DFT results

clean Si(001)-(2×1), reaction SiH4(g) → SiH3* + H* (dissociative adsorption) at the two atoms of one dimer (bare Si and bare Si), 2.36 nm² supercell / rev-vdW-DF2//r2SCAN+rVV10 (remark: r2SCAN+rVV10 missed its lab check on barriers) / activation barrier (from the adsorbed state): 0.30 eV / transition-state energy (relative to the separated reactants): -0.06 eV / reverse barrier: 1.93 eV
α-cristobalite SiO2(101) with 4.9 single silanols per nm², reaction O-H* + Hf(NEt2)4 → O-Hf(NEt2)3* + HNEt2 (first ligand exchange), 1.63 nm² cell / r2SCAN+rVV10 (remark: this method missed its lab check on barriers; no saddle was found; the barrier from the intact adsorbed state is unknown) / activation barrier (from the start of the path): 0.00 eV